At the HSE06 on r2SCAN+rVV10 geometries level, Hf0.5Zr0.5O2, o-phase, Pbca, antipolar (epitaxially strained to the (011) plane of the polar phase at +1% biaxial strain, in its own lowest-energy orientation, single Hf16Zr16O64 SQS) (remark: not checked against measurements) shows an energy relative to the polar orthorhombic Pca2_1 film of -4.5 meV per formula unit. At the transition-state theory on PBE0-D3(BJ) on r2SCAN+rVV10 geometries level, one triplet O2 molecule in amorphous-phase Y2Si2O7 (remark: not checked against measurements; a learned potential made the glass; the search can miss sites where the gas takes an electron or reacts; uncertain by an order of magnitude or more; a real film may be far more permeable; in some cells a lower path may be missing, or what the saddle joins is unconfirmed, or the barrier is only a lower bound for its path, or the gas is partly an ion, which semilocal DFT favours, or some of the gas's spin passes to the glass, or one of the path's saddles is unconfirmed, so the barrier may be too low, or the top is approximate, as no saddle converged) shows a log10 permeability in mol/(m s Pa) at 25 °C (dilute-gas limit, median of 5 cells) of -69.8, a log10 permeability in mol/(m s Pa) at 200 °C (dilute-gas limit, median of 5 cells) of -49.8, a log10 permeability in mol/(m s Pa) at 400 °C (dilute-gas limit, median of 5 cells) of -39.6 and a log10 permeability in mol/(m s Pa) at 900 °C (dilute-gas limit, median of 5 cells) of -29.2. At the harmonic transition-state theory on optB88-vdW//rev-vdW-DF2 level, the reaction Ta((CH3)3CN)(N(CH3)2)* → Ta(N(CH3)2)* + (CH3)3CN* on Al-terminated Al3Ta(110) precovered with 17.2 Al per nm² (in-plane cell area 1.4 nm²) (remark: the same calculation in rev-vdW-DF2 missed its lab check on clean surfaces' barriers; the surface itself rearranges; the barrier may be too high, as the path starts above the reactants' lowest state; the saddle has no imaginary mode on a rigid slab; a lower path, on which other bonds change too, may exist) shows a log10 of the forward rate constant in s⁻¹ at 200 °C of 4.6, a log10 of the forward rate constant in s⁻¹ at 300 °C of 6.0 and a log10 of the forward rate constant in s⁻¹ at 400 °C of 7.0. At the DD-PBE0 on r2SCAN geometries level, one extra Y atom in amorphous SiC:H containing 42% H (mean over the most stable site of each cell) (remark: not checked against measurements; the glass is a bond-switching model; charge or spin leaves the guest in some cells) shows a (0/+) level relative to the valence band maximum of 2.56 eV. At the HSE level, N_O-Ga_Zr in m-ZrO2 (charge +3, spin 1/2, on the O site with 3 Zr at a mean 2.09 Å, about C1 symmetry, nucleus: N with 2 O at 1.29 to 1.35 Å, 1 Ga at 1.94 Å and 1 Zr at 2.79 Å, part of the defect and with the most spin) shows a spin-up minus spin-down p occupation in the atom's PAW sphere of 0.377 electrons. According to GGA-PBEsol, the W cluster of 2 atoms on the hydroxylated α-Al2O3(0001) surface, with 15.3 bridging OH per nm² (minimum-energy configuration found, non-reacted with the surface) (remark: the same calculation in r2SCAN+rVV10 missed its lab check; may include a change of the surface itself; the intact adatom is only metastable; rests on an intact structure that is metastable against reacting with the surface) has an energy released per atom when isolated adatoms aggregate into the cluster (positive if exothermic) of 2.36 eV and an E_detach (one atom to an isolated adatom) of 4.71 eV. According to r2SCAN+rVV10, polar Pca2₁ HfO2 containing Lu on 6.25% of cation sites together with compensating O-site vacancies on 1.56% of O sites (epitaxially strained to the (111) plane of the polar phase at 0% biaxial strain, in its own lowest-energy orientation, single Hf30Lu2O63 SQS) (remark: not checked against measurements) has an energy relative to the polar orthorhombic Pca2_1 film of 0.0 meV per formula unit. According to r²SCAN, an In atom (neighbours O at 2.12, 2.23, 2.24, 2.25, 2.45 and 2.52 Å; H at 1.91 Å; nearest metal In at 3.22 Å; 1.91 Å from the defect) at interstitial H (charge -1; as H on metal; nearest metals In at 1.9 Å, In at 2.0 Å, In at 2.8 Å, In at 3.3 Å and In at 3.6 Å) in In2O3 with an amorphous structure (remark: such values missed their lab check, which had only other elements; a learned potential made the glass; usually not the lowest form at this charge) has a C_Q(¹¹⁵In) of 184 MHz and a quadrupolar asymmetry parameter ηQ of 0.76.